First-principles data

r²SCAN+rVV10 run on Sc2Br2Cl (C2/m) finished: formation energy from the elements = -1.78 eV per atom
DFT-r2SCAN run on Y2Ir4Ge3Si (P-4m2) finished: formation energy from the elements = -0.90 eV per atom
DFT-r2SCAN run on olivine-type Mn2SiS4 (Pnma) finished: formation energy from the elements = -0.97 eV per atom
DFT-r2SCAN run on CaFeCoB2 (I-4m2) finished: formation energy from the elements = -0.23 eV per atom
DFT-r2SCAN run on LiMgPdSb (F-43m) finished: formation energy from the elements = -0.61 eV per atom
DFT-r2SCAN run on LaRh2Pt3 (Cmmm) finished: formation energy from the elements = -0.68 eV per atom
r²SCAN+rVV10 run on TlPmMgBr6 (P-31c) finished: formation energy from the elements = -1.70 eV per atom
DFT-r2SCAN run on AgBi(SO4)2 (R-3) finished: formation energy from the elements = -1.30 eV per atom
r²SCAN+rVV10 run on C17H18O (P-1) finished: formation energy from the elements = -0.10 eV per atom
DFT-r2SCAN run on AuSi (C2/m) finished: formation energy from the elements = -0.02 eV per atom
DFT-r2SCAN run on Li2AcAlO4 (I-42m) finished: formation energy from the elements = -2.97 eV per atom
DFT-r2SCAN run on LaIrPF (P4/nmm) finished: formation energy from the elements = -2.29 eV per atom
DFT-r2SCAN run on ZrNiPt2 (I4/mmm) finished: formation energy from the elements = -0.87 eV per atom
r²SCAN+rVV10 run on Cs2CuBr7 (I4/mmm) finished: formation energy from the elements = -0.99 eV per atom
r²SCAN+rVV10 run on Ba2InGa2Sb4 (C2/m) finished: formation energy from the elements = -0.65 eV per atom
DFT-r2SCAN run on SrYRh2In4 (Amm2) finished: formation energy from the elements = -0.65 eV per atom